Computed values

| Compound | Space group | Case | Theory | Remark | Substitution energy E<sub>sub</sub> [eV] |
|---|---|---|---|---|---|
| ScCu<sub>4</sub>In<sub>3</sub>O<sub>8</sub> | #10 | P-on-O substitution (site 2 of 4), 1-in-16 replacement | vdW-DF-cx | doubtful: it includes the strain energy of another functional's geometry | 4.7 |